## TaBO4 [I41/amd], interstitial F
r2SCAN, against HSE06's band edges results
defect's donor level, below the conduction-band bottom: 3.23 eV
defect's acceptor level, above the valence-band top: 1.98 eV
defect's deepest level, from the nearer band edge: 1.98 eV